Simulation summary

Zr₂NbCdB₄ (P-6m2, no. 187) by r2SCAN → volume 12.9 Å³ per atom
Ti₂NbRe (F-43m, no. 216) by r2SCAN → volume 16.4 Å³ per atom
Fe₂Pd₆Cu (Fmmm, no. 69) by r2SCAN → volume 14.1 Å³ per atom
SrCa2Co3N3 (P42/mmc) by r2SCAN → volume 15.5 Å³ per atom
CaGa₃AlThN₆ (P1, no. 1) by PBEsol → volume 13.3 Å³ per atom
Mg₂AgBi₂ (C2/m, no. 12) by r²SCAN+rVV10 → volume 26.7 Å³ per atom
ZrOsTe (F-43m, no. 216) by r2SCAN → volume 21.1 Å³ per atom
KYMg₄Se₆ (P-3m1, no. 164) by r2SCAN → volume 27.3 Å³ per atom